Relaxed structures from a DFT study of an O vacancy near the interface of SiO2 on Si0.75Ge0.25(110) strained to Si

They can include metastable forms and reference structures, such as a clean host or a free molecule. Learned potentials proposed many of the starting structures, and made any amorphous part.

A periodic cell (Ge24H6O72Si128), relaxed in r2SCAN:
230
Lattice="10.8886 0 0 0 11.5491 0 -0.1192 0.8476 31.2664" pbc="T T T"
Si 1.499 4.114 0.547
Si 1.478 0.34 0.624
Si 7.923 2.18 0.645
Si 7.964 6.096 0.605
Si 2.86 6.061 0.671
Si 1.464 7.918 0.665
Si 2.72 9.904 0.721
Si 2.886 2.222 0.785
Si 6.676 4.158 0.839
Si 6.702 8.049 0.836
Si 8.056 9.951 0.803
Si 6.622 0.236 0.87
Si -0.005 0.336 2.519
Si 9.485 2.235 2.472
Si 0.012 4.154 2.467
Si 9.48 6.054 2.463
Ge 0.001 7.981 2.575
Si 9.528 9.957 2.619
Si 4.021 6.067 2.712
Si 3.981 9.932 2.711
Si 5.34 0.276 2.803
Si 4.034 2.209 2.803
Ge 5.402 4.148 2.824
Ge 5.386 8.017 2.793
Si 8.153 2.232 4.493
Si 1.271 4.197 4.512
Si 8.19 6.08 4.508
Si 1.227 0.309 4.563
Si 6.773 0.329 4.643
Si 2.659 6.082 4.611
Si 1.285 7.979 4.623
Ge 8.174 9.942 4.612
Ge 2.606 2.238 4.67
Si 6.844 4.165 4.684
Si 6.811 7.983 4.679
Ge 2.634 9.938 4.655
Si 10.84 0.292 6.538
Ge 9.452 2.216 6.517
Ge 10.857 4.196 6.527
Si 4.065 6.089 6.525
Si 9.481 6.132 6.492
Si 5.445 0.305 6.593
Ge 4.06 2.256 6.629
Si 5.458 4.191 6.59
Si 5.422 8.017 6.586
Si 10.85 8.024 6.57
Si 4.067 9.945 6.588
Si 9.498 9.936 6.6
Ge 1.327 0.324 8.512
Si 6.774 0.323 8.531
Si 8.113 2.245 8.516
Si 1.317 4.161 8.525
Si 6.758 4.157 8.54
Ge 2.703 6.104 8.502
Ge 8.113 6.115 8.463
Si 1.32 8.051 8.506
Si 6.734 8.06 8.546
Si 2.722 9.93 8.531
Si 8.133 9.955 8.526
Si 2.688 2.277 8.58
Ge 5.388 0.334 10.495
Si 10.84 0.341 10.489
Si 3.994 2.27 10.527
Si 9.467 2.254 10.458
Si -0.025 4.146 10.467
Ge 5.408 4.188 10.521
Si 4.058 6.144 10.466
Ge 9.53 6.122 10.451
Si 5.412 8.049 10.501
Si 0.001 8.085 10.468
Si 4.018 9.929 10.503
Si 9.493 9.969 10.454
Si 1.323 0.342 12.423
Si 8.126 2.265 12.409
Si 1.289 4.165 12.43
Ge 2.655 6.123 12.39
Ge 8.126 6.119 12.448
Si 1.296 8.092 12.444
Ge 8.136 9.986 12.43
Si 6.749 0.377 12.463
Si 2.671 2.267 12.474
Si 6.769 4.162 12.492
Si 6.734 8.056 12.453
Si 2.689 9.983 12.454
Si 4.026 2.279 14.419
Ge 9.446 2.298 14.403
Si 5.434 4.15 14.443
Si -0.025 4.199 14.391
Ge 4.065 6.112 14.379
Si 9.524 6.132 14.382
Si 5.392 8.091 14.389
Si 10.829 8.072 14.38
Si 4.048 10.009 14.403
Si 9.478 9.973 14.409
Ge 0.01 11.901 14.431
Si 5.409 11.934 14.407
Si 2.606 6.072 16.257
Ge 8.083 6.136 16.291
Ge 1.328 8.084 16.341
Si 6.684 8.097 16.348
Si 8.06 9.997 16.285
Si 6.759 11.938 16.344
Si 2.77 2.313 16.417
Si 1.284 4.161 16.358
Si 6.76 4.171 16.409
Si 2.721 10.025 16.362
Si 1.38 11.946 16.417
Ge 8.236 2.28 16.536
Si 9.45 10.055 18.147
Si 3.902 6.11 18.16
Si 9.509 6.114 18.174
Si 5.211 8.037 18.229
Si 10.742 8.087 18.232
Si -0.052 4.14 18.322
Si 5.447 11.886 18.3
Si -0.058 11.954 18.284
Si 4.192 2.343 18.38
Si 5.443 4.374 18.368
Si 3.979 10.071 18.363
Si 9.418 2.271 18.661
H 3.262 2.296 19.55
O 2.993 6.101 19.538
O 8.541 10.091 19.543
O 0.979 4.346 19.634
O 8.548 6.26 19.554
O 6.088 7.679 19.639
O 0.839 11.608 19.652
O 6.379 11.67 19.656
O 6.28 4.815 19.788
O 3.095 10.237 19.764
Si 1.876 5.4 20.466
Si 7.546 5.478 20.491
Si 0.275 7.977 20.532
Si 7.455 10.804 20.473
Si 1.752 10.663 20.575
O 0.971 6.599 21.074
O 1.051 9.294 21.095
H 9.831 8.019 21.17
Si 6.152 8.103 21.166
O 6.728 9.584 21.312
O 8.295 4.354 21.355
O 8.119 11.782 21.577
O 2.601 4.638 21.697
O 7.196 6.85 21.842
O 4.758 7.957 21.955
O 2.002 11.447 21.961
O 3.036 2.149 22.532
O 5.011 3.893 22.581
Si 3.388 3.712 22.726
Si 8.796 4.451 22.887
O 9.334 5.994 23.032
Si 7.708 0.675 23.067
O 6.643 1.882 23.094
Si 2.135 0.965 23.15
O 9.948 3.436 23.28
Si 8.215 7.091 23.378
O 8.421 8.691 23.418
Si 4.515 8.173 23.548
Si 6.117 3.308 23.623
O 0.731 1.534 23.729
O 7.431 4.261 23.754
H 0.665 9.614 23.817
O 6.98 10.968 23.756
O 9.037 1.044 23.896
O 3.432 9.3 23.868
O 5.964 8.595 24.14
Si 10.206 2.113 24.199
O 4.052 6.76 24.183
O 2.991 4.029 24.273
Si 7.287 9.505 24.318
O 2.841 11.764 24.408
O 0.968 9.855 24.697
O 7.855 6.757 24.934
Si 2.537 10.232 24.859
O 5.389 3.237 25.072
Si 3.929 3.756 25.574
Si 3.585 6.63 25.741
O 10.102 2.512 25.768
O 1.99 6.878 25.845
O 7.706 9.702 25.864
O 10.263 7.128 26.105
Si 8.799 6.433 26.243
O 9.051 4.838 26.294
O 4.029 5.189 26.328
H 6.909 12.095 26.308
O 2.915 9.991 26.415
O 3.276 2.641 26.52
O 4.374 7.794 26.521
Si 0.783 7.039 26.907
Si 6.896 10.74 26.856
Si 9.448 3.41 26.95
O 5.392 10.201 26.968
Si 4.126 9.247 27.194
O 8.116 2.775 27.626
O 8.069 7.01 27.558
O 1.356 1.319 27.792
O 1.038 8.321 27.844
O 0.816 5.787 27.909
Si 2.638 2.282 27.952
O 10.468 3.578 28.195
O 7.516 10.748 28.344
O 9.86 11.997 28.537
O 2.166 3.656 28.676
O 9.717 9.391 28.719
Si 0.773 4.472 28.819
O 3.927 8.94 28.769
O 3.716 1.494 28.869
O 7.379 4.947 28.899
Si 7.44 3.348 28.991
Si 7.406 6.546 28.961
Si 0.4 9.176 29.044
Si 0.531 12.12 28.963
O 5.912 2.845 29.07
O 5.902 7.142 29.057
O 1.132 10.621 29.112
Si 8.939 10.765 29.072
Si 4.77 8.023 29.82
Si 4.786 2.081 29.932
O 8.294 2.918 30.311
O 8.3 6.994 30.25
O 0.642 1.329 30.392
O 0.539 4.851 30.373
O 0.533 8.506 30.505
O 3.746 7.048 30.614
O 8.804 10.898 30.667
O 5.509 0.927 30.8
O 5.525 9.024 30.834
H 3.546 10.763 30.847
O 3.985 3.079 30.92
H 5.574 5.05 30.993

A periodic cell (Ge24H6O72Si128, charge -1, net moment 1 μB), relaxed in r2SCAN:
230
Lattice="10.8886 0 0 0 11.5491 0 -0.1192 0.8476 31.2664" pbc="T T T"
Si 1.515 4.094 0.542
Si 1.513 0.333 0.614
Si 7.945 2.166 0.639
Si 7.975 6.085 0.626
Si 1.471 7.908 0.634
Si 2.862 6.039 0.683
Si 2.738 9.887 0.703
Si 2.916 2.211 0.781
Si 6.692 4.14 0.834
Si 6.724 8.045 0.833
Si 8.09 9.948 0.796
Si 6.641 0.222 0.857
Si 0.013 0.305 2.498
Si 9.501 2.203 2.461
Si 0.025 4.121 2.454
Si 9.501 6.027 2.46
Ge 0.023 7.954 2.558
Si 9.545 9.927 2.619
Si 4.029 6.053 2.715
Si 3.995 9.909 2.695
Si 5.356 0.251 2.787
Si 4.055 2.186 2.796
Ge 5.409 4.13 2.807
Ge 5.404 7.999 2.786
Si 1.24 0.271 4.541
Si 8.164 2.193 4.472
Si 1.286 4.16 4.494
Si 8.206 6.044 4.493
Si 6.788 0.289 4.625
Si 2.67 6.048 4.608
Si 1.299 7.944 4.607
Ge 2.648 9.902 4.637
Ge 8.188 9.903 4.603
Ge 2.616 2.199 4.65
Si 6.859 4.13 4.658
Si 6.825 7.945 4.671
Si 10.851 0.243 6.511
Ge 9.464 2.167 6.492
Ge -0.02 4.148 6.504
Si 4.077 6.04 6.514
Si 9.495 6.086 6.469
Si -0.026 7.978 6.55
Si 5.458 0.256 6.568
Ge 4.073 2.205 6.601
Si 5.469 4.142 6.555
Si 5.433 7.968 6.573
Si 4.08 9.896 6.568
Si 9.509 9.887 6.585
Ge 8.122 6.057 8.429
Ge 1.336 0.262 8.48
Si 6.785 0.263 8.502
Si 2.696 2.215 8.543
Si 8.124 2.185 8.485
Si 1.328 4.101 8.498
Si 6.77 4.097 8.493
Ge 2.712 6.045 8.486
Si 1.332 7.993 8.482
Si 6.742 7.999 8.532
Si 2.735 9.87 8.507
Si 8.14 9.893 8.505
Si 9.479 2.181 10.422
Si -0.018 4.078 10.434
Si 4.065 6.075 10.448
Ge 9.539 6.055 10.408
Si 0.01 8.015 10.439
Si 9.498 9.894 10.429
Si 4.002 2.196 10.481
Ge 5.412 4.117 10.457
Si 5.42 7.978 10.488
Si 4.028 9.858 10.479
Ge 5.4 11.811 10.461
Si 10.845 11.812 10.45
Si 2.662 2.18 12.411
Si 8.138 2.183 12.368
Si 1.296 4.09 12.393
Si 6.779 4.08 12.405
Ge 2.662 6.048 12.374
Ge 8.13 6.043 12.392
Si 1.302 8.012 12.414
Si 6.733 7.973 12.446
Si 2.7 9.897 12.429
Ge 8.144 9.892 12.408
Si 1.325 11.798 12.378
Si 6.763 11.839 12.425
Si 4.02 2.179 14.334
Si 5.42 4.054 14.313
Si 9.525 6.05 14.317
Si 5.404 11.837 14.35
Ge 9.47 2.207 14.355
Si -0.015 4.126 14.351
Ge 4.07 6.031 14.366
Si -0.034 7.971 14.361
Si 5.407 8.003 14.403
Si 4.049 9.908 14.386
Si 9.48 9.861 14.389
Ge 0.001 11.788 14.375
Si 6.757 4.055 16.223
Ge 8.068 6.038 16.197
Si 2.717 2.191 16.292
Si 1.305 4.086 16.31
Si 2.677 5.973 16.301
Si 8.056 9.903 16.265
Si 1.368 11.819 16.346
Si 6.76 11.844 16.27
Ge 1.336 7.965 16.35
Si 6.677 8.002 16.393
Si 2.73 9.916 16.357
Ge 8.241 2.184 16.467
Si 9.454 5.989 18.098
Si 9.437 10.002 18.136
Si 4.105 2.178 18.212
Si -0.055 4.064 18.249
Si 5.469 4.08 18.169
Si 4.025 5.948 18.218
Si 10.675 7.989 18.197
Si 5.441 11.79 18.214
Si -0.044 11.882 18.224
Si 5.25 7.938 18.362
Si 3.99 9.968 18.375
Si 9.432 2.186 18.585
H 3.213 2.198 19.412
O 6.563 4.011 19.419
O 8.378 6.021 19.36
O 8.536 10.113 19.531
O 6.414 11.739 19.547
O 0.951 4.298 19.569
O 3.084 5.892 19.57
O 0.861 11.595 19.597
O 6.053 7.72 19.814
O 3.112 10.246 19.761
Si 7.454 5.062 20.284
Si 1.855 5.314 20.436
Si 7.454 10.886 20.434
Si 0.262 7.939 20.481
Si 1.749 10.654 20.554
O 1.002 6.574 20.988
O 1.033 9.274 21.009
H 9.823 7.965 21.127
O 8.514 4.27 21.273
Si 6.116 8.25 21.331
O 6.682 9.757 21.311
O 8.125 11.899 21.504
O 2.443 4.529 21.718
O 4.645 8.276 22.024
O 1.949 11.452 21.951
O 7.007 7.292 22.318
O 4.939 3.994 22.517
O 3.103 2.105 22.583
Si 3.347 3.698 22.727
Si 8.809 4.655 22.813
O 6.612 2.034 22.941
Si 7.711 0.858 22.973
O 9.231 6.223 23.004
Si 2.087 0.982 23.139
O 10.001 3.748 23.394
Si 6.111 3.452 23.51
Si 8.135 7.317 23.495
O 0.708 1.689 23.62
O 7.404 4.417 23.619
Si 4.476 8.372 23.628
O 8.453 8.91 23.702
O 9.027 1.322 23.765
O 7.033 11.205 23.787
O 3.229 9.306 24.006
Si 10.22 2.328 24.142
O 4.156 6.889 24.222
H 0.384 9.652 24.208
O 2.978 4.055 24.276
O 5.842 8.966 24.283
Si 7.25 9.759 24.428
O 2.669 11.784 24.462
O 5.425 3.345 24.989
O 7.826 6.856 25.039
O 0.828 9.905 25.02
Si 2.405 10.276 25.004
Si 3.971 3.821 25.541
Si 3.63 6.709 25.748
O 10.143 2.575 25.752
O 2.025 6.937 25.84
O 7.609 9.99 25.99
O 10.289 7.139 26.112
O 9.038 4.883 26.326
O 4.056 5.25 26.308
Si 8.809 6.483 26.274
H 6.595 0.737 26.501
O 3.375 2.687 26.514
O 2.909 10.086 26.536
O 4.367 7.865 26.592
Si 9.478 3.453 26.937
Si 0.813 7.067 26.897
Si 6.769 10.93 27.022
Si 4.079 9.283 27.314
O 5.348 10.246 27.28
O 8.16 2.793 27.628
O 8.136 7.054 27.627
O 1.418 1.342 27.762
O 1.021 8.349 27.849
Si 2.7 2.311 27.922
O 0.884 5.815 27.904
O 10.508 3.612 28.18
O 7.514 10.974 28.456
O 9.912 12.078 28.547
O 2.213 3.673 28.66
O 9.703 9.478 28.704
Si 0.822 4.492 28.798
O 3.758 1.506 28.851
O 7.407 4.957 28.917
O 3.832 8.867 28.865
Si 0.59 12.16 28.94
Si 7.482 3.358 28.99
Si 7.434 6.557 28.987
Si 0.382 9.218 29.03
O 5.956 2.848 29.081
O 5.922 7.141 29.08
O 1.149 10.646 29.105
Si 8.97 10.871 29.095
Si 4.82 2.082 29.924
Si 4.769 7.983 29.855
O 8.332 2.919 30.312
O 8.325 6.993 30.284
O 0.72 1.366 30.37
O 0.579 4.853 30.358
O 0.507 8.538 30.491
O 3.803 6.968 30.671
O 8.897 10.95 30.704
O 5.525 0.917 30.793
H 3.568 10.753 30.834
O 4.013 3.073 30.916
O 5.525 9.006 30.851
H 5.607 5.029 30.977

A periodic cell (Ge24H6O72Si128), relaxed in r2SCAN:
230
Lattice="10.8886 0 0 0 11.5491 0 -0.1192 0.8476 31.2664" pbc="T T T"
Si 1.519 4.109 0.545
Si 1.503 0.337 0.613
Si 7.979 6.097 0.604
Si 1.474 7.916 0.644
Si 7.936 2.178 0.655
Si 2.87 6.052 0.681
Si 2.736 9.898 0.708
Si 2.905 2.217 0.783
Si 6.69 4.157 0.833
Si 6.725 8.053 0.828
Si 8.084 9.958 0.795
Si 6.637 0.232 0.868
Si 0.008 0.322 2.502
Si 9.5 2.222 2.471
Si 0.023 4.141 2.454
Si 9.497 6.045 2.454
Ge 0.021 7.97 2.563
Si 9.543 9.944 2.616
Si 4.032 6.07 2.717
Si 3.993 9.923 2.7
Si 5.35 0.267 2.796
Si 4.052 2.203 2.796
Ge 5.409 4.146 2.81
Ge 5.405 8.015 2.784
Si 1.238 0.293 4.544
Si 8.162 2.217 4.481
Si 1.284 4.183 4.493
Si 8.202 6.067 4.491
Si 6.786 0.311 4.63
Si 2.668 6.071 4.609
Si 1.296 7.966 4.611
Ge 2.643 9.923 4.64
Ge 8.186 9.926 4.602
Ge 2.612 2.223 4.651
Si 6.856 4.153 4.663
Si 6.823 7.969 4.671
Si 10.848 0.27 6.516
Ge 9.463 2.196 6.499
Ge -0.023 4.177 6.501
Si 4.075 6.069 6.515
Si 9.492 6.114 6.469
Si 5.452 0.284 6.571
Ge 4.069 2.234 6.601
Si 5.465 4.17 6.56
Si 5.429 7.998 6.573
Si 10.859 8.005 6.554
Si 4.075 9.925 6.572
Si 9.507 9.915 6.585
Ge 8.115 6.092 8.428
Ge 1.333 0.297 8.486
Si 6.782 0.295 8.504
Si 2.693 2.249 8.544
Si 8.118 2.219 8.491
Si 1.325 4.136 8.492
Si 6.765 4.131 8.5
Ge 2.71 6.079 8.487
Si 1.329 8.025 8.487
Si 6.738 8.035 8.532
Si 2.729 9.904 8.513
Si 8.137 9.927 8.505
Si 9.474 2.221 10.428
Si -0.026 4.12 10.423
Si 4.063 6.116 10.45
Ge 9.528 6.096 10.41
Si 0.005 8.052 10.442
Si 9.499 9.932 10.426
Ge 5.398 0.298 10.463
Si 10.839 0.304 10.457
Si 4 2.233 10.481
Ge 5.406 4.156 10.467
Si 5.416 8.02 10.489
Si 4.022 9.898 10.486
Si 2.66 2.223 12.409
Si 8.123 2.228 12.372
Si 1.298 4.136 12.369
Si 6.768 4.129 12.423
Ge 2.657 6.1 12.374
Ge 8.118 6.091 12.399
Si 1.293 8.058 12.421
Si 2.69 9.942 12.436
Ge 8.154 9.931 12.406
Si 1.321 11.844 12.387
Si 6.767 11.869 12.425
Si 6.724 8.031 12.451
Si 4.033 2.207 14.321
Ge 9.493 2.257 14.332
Si 5.395 4.114 14.327
Si -0.008 4.188 14.322
Si 9.513 6.103 14.324
Si 5.405 11.871 14.344
Ge 4.074 6.106 14.358
Si -0.032 8.011 14.377
Si 5.395 8.081 14.408
Si 9.479 9.901 14.398
Si 4.003 9.974 14.416
Ge -0.003 11.827 14.39
Si 1.441 4.125 16.179
Ge 8.049 6.109 16.207
Si 2.762 2.198 16.287
Si 6.704 4.149 16.255
Si 2.746 6.037 16.326
Si 8.057 9.962 16.272
Si 6.729 11.878 16.29
Ge 8.161 2.268 16.364
Ge 1.32 7.989 16.384
Si 6.665 8.072 16.394
Si 2.671 9.975 16.407
Si 1.302 11.909 16.405
Si 0.15 4.239 18.075
Si 9.502 6.007 18.051
Si 4.097 2.201 18.238
Si 10.653 8.041 18.24
Si 9.388 10.039 18.18
Si 5.417 11.806 18.244
Si 5.507 4.07 18.272
Si 4.079 5.965 18.274
Si 10.775 11.935 18.348
Si 9.514 2.474 18.375
Si 5.267 7.967 18.37
Si 3.958 9.987 18.406
H 3.176 2.216 19.415
O 8.609 5.503 19.359
O 6.592 3.852 19.521
O 1.026 4.389 19.482
O 3.136 5.974 19.624
O 8.486 10.086 19.564
O 6.421 11.757 19.555
O 0.799 11.654 19.692
Si 8.201 3.965 19.772
O 6.112 7.715 19.782
O 3.049 10.278 19.768
Si 1.891 5.366 20.446
Si 0.232 7.951 20.518
Si 7.407 10.865 20.471
Si 1.713 10.673 20.608
O 1.002 6.597 20.998
O 0.982 9.297 21.038
H 9.788 7.951 21.147
O 8.599 3.857 21.334
Si 6.104 8.201 21.317
O 6.63 9.734 21.327
O 8.107 11.898 21.501
O 2.42 4.525 21.709
O 4.621 8.219 21.985
O 1.938 11.437 22.003
O 6.972 7.199 22.261
O 4.909 3.954 22.492
O 3.052 2.104 22.58
Si 3.319 3.69 22.73
Si 8.808 4.527 22.791
O 9.187 6.111 22.836
Si 7.695 0.825 22.995
O 6.544 1.951 22.964
Si 2.075 0.975 23.188
Si 8.127 7.206 23.414
Si 6.072 3.4 23.489
O 10.013 3.748 23.516
O 7.377 4.35 23.548
Si 4.466 8.333 23.597
O 8.453 8.802 23.625
O 0.686 1.65 23.669
O 8.998 1.337 23.769
O 7.084 11.121 23.775
O 3.25 9.308 23.976
Si 10.209 2.298 24.209
O 4.123 6.863 24.201
O 5.857 8.892 24.225
H 0.439 9.562 24.158
O 2.958 4.051 24.275
Si 7.277 9.659 24.39
O 2.697 11.782 24.488
O 5.401 3.331 24.974
O 7.872 6.746 24.965
O 0.838 9.909 24.958
Si 2.419 10.26 24.99
Si 3.954 3.811 25.542
Si 3.623 6.697 25.74
O 10.132 2.494 25.818
O 2.022 6.935 25.839
O 7.631 9.868 25.955
O 10.29 7.11 26.099
Si 8.819 6.431 26.249
O 9.058 4.836 26.339
O 4.05 5.24 26.303
H 6.716 12.215 26.412
O 3.357 2.68 26.516
O 2.896 10.05 26.523
O 4.38 7.852 26.566
Si 0.807 7.044 26.898
Si 9.475 3.412 26.98
Si 6.813 10.863 26.961
O 5.352 10.252 27.185
Si 4.095 9.274 27.283
O 8.112 7.022 27.579
O 8.145 2.771 27.658
O 1.415 1.325 27.768
Si 2.694 2.297 27.93
O 0.878 5.777 27.883
O 1.015 8.316 27.861
O 10.5 3.582 28.223
O 7.518 10.904 28.414
O 9.905 12.05 28.537
O 2.208 3.654 28.676
O 9.704 9.449 28.716
Si 0.819 4.476 28.81
O 3.864 8.884 28.84
O 3.758 1.497 28.856
O 7.409 4.955 28.926
Si 0.581 12.14 28.941
Si 7.471 3.356 29.01
Si 7.435 6.556 28.965
Si 0.383 9.197 29.038
O 5.943 2.858 29.097
O 5.926 7.144 29.07
O 1.146 10.628 29.105
Si 8.963 10.842 29.084
Si 4.779 7.993 29.845
Si 4.811 2.08 29.932
O 8.323 2.922 30.332
O 8.326 7.005 30.261
O 0.704 1.349 30.372
O 0.584 4.87 30.363
O 0.51 8.53 30.506
O 3.799 6.991 30.661
O 8.869 10.949 30.69
O 5.523 0.922 30.804
O 5.53 9.016 30.845
H 3.569 10.762 30.84
O 4.003 3.072 30.924
H 5.594 5.037 30.985

A periodic cell (Ge24H6O72Si128, charge +1, net moment 1 μB), relaxed in r2SCAN:
230
Lattice="10.8886 0 0 0 11.5491 0 -0.1192 0.8476 31.2664" pbc="T T T"
Si 1.52 4.097 0.531
Si 1.505 0.328 0.606
Si 7.944 2.166 0.626
Si 7.982 6.088 0.588
Si 1.479 7.905 0.645
Si 2.876 6.04 0.668
Si 2.741 9.887 0.701
Si 6.637 0.224 0.843
Si 2.914 2.205 0.765
Si 6.697 4.146 0.82
Si 6.722 8.043 0.821
Si 8.083 9.944 0.786
Si 0.031 4.126 2.447
Si 9.501 6.033 2.444
Si 0.016 0.308 2.5
Si 9.502 2.211 2.455
Ge 0.025 7.956 2.563
Si 9.545 9.934 2.61
Si 4.04 6.054 2.708
Si 3.998 9.913 2.693
Si 5.361 0.253 2.782
Si 4.057 2.192 2.785
Ge 5.425 4.128 2.804
Ge 5.412 7.998 2.783
Si 1.245 0.282 4.541
Si 8.173 2.199 4.47
Si 1.29 4.171 4.487
Si 8.213 6.049 4.484
Si 6.791 0.3 4.622
Ge 2.627 2.205 4.648
Si 2.681 6.052 4.604
Si 1.303 7.953 4.608
Ge 2.657 9.904 4.639
Ge 8.197 9.908 4.6
Si 6.863 4.141 4.666
Si 6.83 7.956 4.671
Si -0.026 0.249 6.519
Ge 9.471 2.183 6.494
Ge -0.007 4.154 6.502
Si 4.081 6.055 6.519
Si 9.501 6.1 6.465
Si 5.466 0.263 6.57
Ge 4.077 2.22 6.604
Si 5.478 4.15 6.568
Si -0.014 7.983 6.558
Si 5.443 7.977 6.578
Si 4.083 9.911 6.575
Si 9.516 9.9 6.587
Ge 8.135 6.066 8.429
Ge 1.341 0.284 8.495
Si 6.793 0.28 8.505
Si 8.136 2.196 8.493
Si 1.335 4.122 8.501
Si 6.776 4.116 8.512
Ge 2.727 6.056 8.498
Si 1.337 8.009 8.499
Si 6.751 8.02 8.538
Si 2.743 9.882 8.519
Si 8.156 9.904 8.513
Si 2.71 2.227 8.555
Si 9.484 2.204 10.434
Si -0.008 4.094 10.439
Ge 9.539 6.077 10.417
Si 9.511 9.914 10.443
Si 4.014 2.218 10.499
Ge 5.429 4.13 10.492
Si 4.079 6.099 10.466
Si 0.023 8.025 10.461
Si 5.438 7.995 10.499
Si 4.035 9.881 10.492
Si -0.033 11.829 10.473
Ge 5.417 11.823 10.469
Si 2.684 2.199 12.436
Si 8.138 2.204 12.38
Si 1.317 4.118 12.389
Ge 2.687 6.069 12.401
Ge 8.138 6.063 12.408
Si 1.314 8.032 12.442
Si 2.708 9.914 12.444
Ge 8.172 9.911 12.427
Si 1.342 11.825 12.4
Si 6.774 11.851 12.436
Si 6.777 4.112 12.465
Si 6.739 8.011 12.468
Ge 9.527 2.231 14.322
Si 0.02 4.161 14.349
Si 9.534 6.083 14.33
Si 4.047 2.192 14.36
Si 5.423 4.082 14.396
Ge 4.084 6.073 14.406
Si -0.008 7.985 14.4
Si 5.4 8.05 14.419
Si 4.009 9.947 14.428
Si 9.509 9.883 14.415
Ge 0.039 11.807 14.413
Si 5.414 11.842 14.357
Si 1.437 4.092 16.24
Ge 8.06 6.084 16.195
Si 6.761 4.105 16.32
Si 8.078 9.919 16.277
Si 6.77 11.844 16.274
Si 2.823 2.201 16.362
Ge 8.216 2.218 16.353
Si 2.733 6.004 16.363
Ge 1.304 7.96 16.434
Si 6.667 8.047 16.399
Si 2.675 9.948 16.415
Si 1.348 11.904 16.433
Si 0.122 4.2 18.135
Si 9.457 5.954 18.071
Si 9.397 9.991 18.192
Si 5.474 11.772 18.222
Si 4.234 2.167 18.289
Si 10.624 7.981 18.301
Si 10.796 11.876 18.349
Si 9.53 2.39 18.388
Si 3.897 6.214 18.402
Si 5.265 8.062 18.373
Si 3.974 10.03 18.392
Si 5.867 3.839 18.498
O 4.956 5.114 18.974
O 8.453 5.409 19.283
H 3.347 2.194 19.49
O 0.992 4.373 19.541
O 6.464 11.736 19.542
O 2.764 6.332 19.566
O 8.513 10.074 19.583
Si 8.038 3.851 19.67
O 0.794 11.593 19.702
O 6.111 7.765 19.769
O 3.088 10.31 19.759
Si 1.761 5.451 20.485
Si 7.431 10.852 20.488
Si 0.165 7.964 20.598
Si 1.745 10.643 20.616
O 1.073 9.235 21.029
O 0.756 6.538 21.135
H 9.724 8.126 21.213
O 8.335 3.82 21.271
Si 6.078 8.216 21.316
O 6.638 9.736 21.343
O 8.11 11.894 21.519
O 2.512 4.646 21.65
O 4.59 8.255 21.971
O 1.974 11.429 21.99
O 6.913 7.18 22.25
O 2.976 2.156 22.501
O 4.915 3.924 22.475
Si 3.311 3.724 22.683
Si 8.707 4.477 22.712
O 9.107 6.056 22.761
Si 7.674 0.792 23.017
O 6.511 1.907 22.983
Si 2.059 0.994 23.152
O 9.95 3.679 23.353
Si 8.092 7.171 23.378
Si 6.042 3.357 23.504
O 0.655 1.636 23.623
O 7.346 4.304 23.588
Si 4.436 8.348 23.586
O 8.429 8.763 23.595
O 8.96 1.298 23.818
O 7.057 11.082 23.775
O 3.236 9.332 23.988
Si 10.18 2.286 24.154
O 2.935 4.068 24.23
O 4.075 6.874 24.175
O 5.839 8.861 24.226
Si 7.266 9.618 24.378
O 2.714 11.842 24.464
H 0.406 9.265 24.815
O 0.816 10.132 24.828
O 7.875 6.726 24.941
O 5.348 3.303 24.976
Si 2.416 10.325 24.971
Si 3.904 3.814 25.514
Si 3.591 6.703 25.716
O 10.146 2.554 25.758
O 1.987 6.947 25.824
O 7.64 9.822 25.941
O 10.283 7.16 26.104
Si 8.815 6.452 26.234
O 9.091 4.867 26.342
O 4.007 5.243 26.276
H 6.766 12.188 26.397
O 3.286 2.696 26.49
O 2.888 10.07 26.507
O 4.347 7.849 26.555
Si 9.486 3.426 26.947
Si 0.798 7.036 26.91
Si 6.828 10.831 26.938
O 5.353 10.247 27.146
Si 4.087 9.284 27.257
O 8.151 2.785 27.622
O 8.096 7.034 27.562
O 1.401 1.317 27.777
Si 2.675 2.296 27.918
O 0.859 5.768 27.885
O 1.029 8.312 27.865
O 10.501 3.563 28.206
O 7.514 10.857 28.405
O 9.894 12.03 28.535
O 2.2 3.646 28.691
O 9.712 9.426 28.716
O 3.763 1.503 28.825
Si 0.807 4.461 28.807
O 3.871 8.903 28.824
O 7.411 4.957 28.918
Si 7.429 6.558 28.948
Si 0.568 12.13 28.944
Si 7.48 3.358 28.981
Si 0.39 9.187 29.045
O 5.955 2.853 29.081
O 5.92 7.143 29.062
O 1.143 10.622 29.124
Si 8.958 10.814 29.074
Si 4.773 8 29.824
Si 4.817 2.074 29.905
O 8.32 7.008 30.247
O 8.332 2.919 30.307
O 0.685 1.338 30.379
O 0.568 4.857 30.362
O 0.517 8.512 30.51
O 3.789 6.998 30.642
O 8.866 10.926 30.683
O 5.525 0.912 30.782
O 5.524 9.007 30.845
H 3.577 10.754 30.837
O 4.013 3.058 30.912
H 5.587 5.029 30.984
